Computed values

compound; space group; case; theory; result
KScSe2; R-3m; -; HSE06; "theoretical min. direct gap 3.11 eV; bandgap calculated with spin–orbit coupling (SOC) 2.18 eV; mass per unit volume 3.84 g/cm^3; energy relative to the most stable decomposition products -120 meV/atom"
BaLa9As8SeS; Cm; -; r²SCAN+rVV10; B0 69 GPa
Zr3Ru2Ag2; I4/mmm; -; r2SCAN; "mass per unit volume 9.00 g/cm^3; energy relative to the most stable decomposition products 57 meV/atom; cohesive energy (E_coh) 5.45 eV atom⁻¹; electronic DOS g(EF) 0.48 per eV per atom"
NaTa25Te6Se4; P4; -; r²SCAN+rVV10; B0 66 GPa
Ti7WC8; P4332; -; r2SCAN; total magnetic moment per atom 0.00 μ_B/atom
ZrFeSi2; Pbam; -; r2SCAN; total magnetic moment per atom 0.00 μ_B/atom
FeNi3; Pmmn; -; r2SCAN; ΔHf -0.09 eV atom⁻¹
K3YIr2Te6; C2/m; -; r²SCAN+rVV10; theoretical band gap Eg 1.09 eV
MgScSi2Te6; R3; -; r²SCAN+rVV10; ΔHf -0.58 eV atom⁻¹
Cu2Cd3Ge2S8; P-4; -; HSE06; theoretical band gap Eg 1.98 eV
La4Bi2Te3; P-3m1; -; r²SCAN+D4; "mass per unit volume 6.44 g/cm^3; energy relative to the most stable decomposition products 123 meV/atom"
Mg32Hf4BiN3; P-3m1; -; r2SCAN; ΔHf -0.28 eV atom⁻¹
CoIr; P-3m1; -; r2SCAN; average volume per atom 12.8 A^3/atom
Sc2GeTe; Cmcm; -; r2SCAN; "shear modulus 40 GPa; elastic modulus (E) 98 GPa"
MgBe3O4; I-42m; -; DD-RSH-CAM; theoretical DD-RSH-CAM direct–fundamental gap difference Eg,dir − Eg 0.00 eV
Y3Ni2Si2I; P63/mmc; -; r2SCAN; B0 70 GPa
ReSbSiO8; C2221; -; r²SCAN+rVV10; ΔHf -1.94 eV atom⁻¹
GdBi15Te15Se16S; P1; -; r²SCAN+rVV10; ΔHf -0.36 eV atom⁻¹
Ti8P9; P-3m1; (0001) slab, slab: large; the study of adsorption in BEEF-vdW (on RPBE's structures); "BEEF-vdW ensemble uncertainty in the O adsorption energy 0.11 eV; Bayesian error estimate for the CH3 adsorption energy (BEEF-vdW) 0.12 eV; σ_BEEF-vdW(ΔE_ads(O) − ΔE_ads(CH3)) 0.17 eV"
CaCu2SnS4; P3121; -; HSE06; ΔHf -0.86 eV atom⁻¹
MgTiTa2Mo2O12; Cmmm; (010) slab; r²SCAN+rVV10; vacuum work function 4.35 eV
Ba5O(O2)4; C2/m; -; HSE06; total magnetic moment per atom 0.00 μ_B/atom
Cs15CuPd8I16Cl32; Cm; -; HSEsol; average volume per atom 32.8 A^3/atom
ZnTiN2 (zinc titanium nitride); Cm; -; r²SCAN+rVV10; average volume per atom 11.9 A^3/atom